MoF$_{6}$ on CH$_{3}$-precovered Mo(110) (5.3 CH$_{3}$/nm²) (A = 1.12 nm²) was studied in rev-vdW-DF2 (remark: this method missed its lab check on clean surfaces; it binds differently on the clean surface), where its change in adsorbate binding energy from the clean surface (positive = weakened, negative = strengthened) equals -0.03 eV.